Calculated properties

In$_{3}$VF$_{6}$ in Pnnm, No. 58 was studied in r2SCAN+U, where its Pugh's ductility index (B/G) equals 2.97, its v$_{l}$ equals 2.85 km/s, its transverse speed of sound equals 1.37 km/s, its average sound speed v$_{avg}$ equals 1.55 km/s, its Θ$_{D}$ equals 175 K and its minimum lattice thermal conductivity equals 0.45 W/m-K.

Within r2SCAN+rVV10, Ba$_{3}$Bi$_{2}$O in Cmcm, No. 63 (remark: metallic, and in good metals electrons carry most of the heat) is found to have a Pugh's ductility index (B/G) of 1.76, a v$_{l}$ of 2.95 km/s, a transverse speed of sound of 1.68 km/s, an average sound speed v$_{avg}$ of 1.86 km/s, a Θ$_{D}$ of 169 K and a minimum lattice thermal conductivity of 0.33 W/m-K.

Within r2SCAN+rVV10, Sc$_{3}$ZrSb$_{4}$ in Cmmm, No. 65 (remark: metallic, and in good metals electrons carry most of the heat) is found to have a Pugh's ductility index (B/G) of 1.75, a v$_{l}$ of 4.85 km/s, a transverse speed of sound of 2.77 km/s, an average sound speed v$_{avg}$ of 3.07 km/s, a Θ$_{D}$ of 313 K and a minimum lattice thermal conductivity of 0.68 W/m-K.

V12Au3Al in Pmmm was studied in r2SCAN meta-GGA (remark: metallic, and in good metals electrons carry most of the heat), where its Pugh's ductility index (B/G) equals 1.87, its v$_{l}$ equals 5.35 km/s, its transverse speed of sound equals 2.99 km/s, its average sound speed v$_{avg}$ equals 3.33 km/s, its Θ$_{D}$ equals 408 K and its minimum lattice thermal conductivity equals 1.1 W/m-K.

TaSb$_{3}$O$_{8}$ in Pc, No. 7 was studied in r2SCAN meta-GGA, where its Pugh's ductility index (B/G) equals 1.30, its v$_{l}$ equals 5.13 km/s, its transverse speed of sound equals 3.16 km/s, its average sound speed v$_{avg}$ equals 3.49 km/s, its Θ$_{D}$ equals 438 K and its minimum lattice thermal conductivity equals 1.1 W/m-K.

Within r2SCAN meta-GGA, CaGa$_{2}$P$_{2}$ in P6$_{3}$/mmc, No. 194 is found to have a Pugh's ductility index (B/G) of 1.33, a v$_{l}$ of 6.11 km/s, a transverse speed of sound of 3.75 km/s, an average sound speed v$_{avg}$ of 4.13 km/s, a Θ$_{D}$ of 447 K and a minimum lattice thermal conductivity of 1.0 W/m-K.

Within r2SCAN meta-GGA, ordered YSe$_{0.2}$S$_{0.8}$ in C2/m, No. 12 (remark: metallic, and in good metals electrons carry most of the heat) is found to have a Pugh's ductility index (B/G) of 2.05, a v$_{l}$ of 5.61 km/s, a transverse speed of sound of 3.05 km/s, an average sound speed v$_{avg}$ of 3.40 km/s, a Θ$_{D}$ of 363 K and a minimum lattice thermal conductivity of 0.84 W/m-K.

Within r2SCAN meta-GGA, HfZnAl$_{4}$ in Cmmm, No. 65 (remark: metallic, and in good metals electrons carry most of the heat) is found to have a Pugh's ductility index (B/G) of 1.91, a v$_{l}$ of 5.47 km/s, a transverse speed of sound of 3.04 km/s, an average sound speed v$_{avg}$ of 3.38 km/s, a Θ$_{D}$ of 396 K and a minimum lattice thermal conductivity of 0.99 W/m-K.